r2SCAN+U with 0 eV on W gives the (100) surface of WO3 (space group P21/c) (on: cation, u: W 0) a ΔE<sub>ads</sub>(H<sub>2</sub>O) at a metal/metalloid cation site of -0.95 eV, a ΔE<sub>ads</sub>(NH<sub>3</sub>) at a metal/metalloid cation site of -1.31 eV and a relative energy of adsorption ΔE<sub>ad</sub>(H<sub>2</sub>O) − ΔE<sub>ad</sub>(NH<sub>3</sub>) at a surface metal or metalloid ion of 0.36 eV.